crystal & space group & system & measured & method & result \\
\hline
orthorhombic MgGeN$_{2}$ & Pna2$_{1}$, #33 & (120) slab & - & r²SCAN & surface formation energy 1.9 J/m² \\
SiN & Pnnm, #58 & - & - & HSE & calculated bandgap 2.6 eV \\
FeAlO$_{3}$ & R-3, #148 & - & FeAlO3 (orthorhombic, Pna21): saturation moment per atom = 0.08 μB (powder, approximate, spontaneous magnetization per Fe) & HSE & net magnetic moment μ 0.0 μ_B/atom \\
Mn2O3(SeO4) & P-3 & - & - & r²SCAN+U+rVV10 & formation enthalpy -1.2 eV/atom \\
Co$_{2}$FeAl & Fm-3m, #225 & (110) slab & - & learned potential, on a structure that it relaxed and DFT didn't & adsorption energy of NH$_{2}$ predicted by a machine-learned interatomic potential on its own optimized structure, with no DFT optimization -0.52 eV; adsorption energy of NH$_{3}$ predicted by a machine-learned interatomic potential on its own optimized structure, with no DFT optimization -0.80 eV; MLIP adsorption energy difference (NH$_{2}$ minus NH$_{3}$) on an MLIP-relaxed structure without DFT relaxation 0.28 eV \\
Ba$_{4}$Lu$_{3}$HO$_{7}$I$_{2}$ & Cmcm, #63 & - & - & r²SCAN & net magnetic moment μ 0.0 μ_B/atom \\
TiGeSb & Pnma, #62 & - & - & r²SCAN & bulk modulus B 103 GPa \\
Bi2SbAsO8 & P-1 & - & - & HSE & net magnetic moment μ 0.0 μ_B/atom \\
Na$_{3}$TaP$_{2}$ & Ibam, #72 & - & - & r²SCAN+rVV10 & formation enthalpy -0.5 eV/atom \\
TmCuO2 & P63/mmc & - & - & HSE & calculated density 7.49 g/cc; energy above the lowest-energy combination of other phases -10 meV atom⁻¹ \\
RbNa$_{2}$Ba$_{2}$H$_{5}$Br$_{2}$ & I4/mmm, #139 & - & - & r²SCAN & calculated density 3.58 g/cc; energy above the lowest-energy combination of other phases 37 meV atom⁻¹; crystal binding energy relative to isolated atoms 2.75 eV/atom \\
Co$_{21}$Ga$_{2}$B$_{6}$ & Fm-3m, #225 & - & - & r²SCAN & formation enthalpy -0.1 eV/atom \\
Pb2YNbO6 & C2/c & - & - & r²SCAN & volume 14 Å³/atom \\
Nb10NiSi5 & I422 & - & - & r²SCAN & shear modulus 124 GPa; modulus of elasticity in tension 308 GPa \\
CaGdO$_{2}$ & R-3m, #166 & neutral O vacancy (VO) & - & r²SCAN with the RPA's correction & RPA-corrected oxygen vacancy formation energy 6.48 eV \\
Zn$_{2}$ScTi$_{2}$TaO$_{10}$ & Pbcm, #57 & (102) slab & - & r²SCAN & surface formation energy 0.9 J/m² \\
MgSc2O4 & Fd-3m & - & - & r²SCAN+rVV10 & volume 12 Å³/atom \\
TlBi4In7S18 & Pm & - & - & r²SCAN & calculated density 5.46 g/cc; energy above the lowest-energy combination of other phases 28 meV atom⁻¹; crystal binding energy relative to isolated atoms 3.30 eV/atom \\
trirutile ZnTa$_{2}$O$_{6}$ & - & - & - & r²SCAN & bulk modulus B 207 GPa \\
Cd$_{31}$RhTe$_{24}$Se$_{8}$ & Cmm2, #35 & - & - & r²SCAN+rVV10 & net magnetic moment μ 0.0 μ_B/atom \\
AgAu$_{3}$Sc$_{4}$O$_{8}$ & R-3m, #166 & - & - & HSE & calculated bandgap 3.1 eV \\
FeAs$_{2}$O$_{4}$ & P4$_{2}$/mbc, #135 & - & - & r²SCAN+U+rVV10 & formation enthalpy -1.4 eV/atom \\
Mg$_{26}$GeSe$_{27}$ & F-43m, #216 & - & - & HSEsol & formation enthalpy -1.3 eV/atom \\
Na$_{2}$(NH$_{3}$)$_{2}$Te & C2/m, #12 & - & - & G₀W₀@r²SCAN (with r²SCAN's spin-orbit coupling added) & calculated smallest direct gap from G0W0 with spin-orbit coupling 3.80 eV; calculated ΔE$_{g}$ (direct minus fundamental, SOC-corrected G0W0) 0.01 eV \\